| crystal | functional | d(Si-F) to the leaving ligand in the reactant [angstrom] | Wiberg-Mayer bond order to the leaving group (total) | relaxed bond stiffness (inverse compliance) of the bond being cleaved [N/m] | Bader fragment charge of the leaving ligand before dissociation [e] | D_e (frozen fragment geometries) [kJ mol⁻¹] |
|---|---|---|---|---|---|---|
| gas-phase reaction SiF2Cl2 → SiFCl2 + F | PBE0-D3(BJ) | 1.570 | 0.67 | 592 | -0.84 | 639 |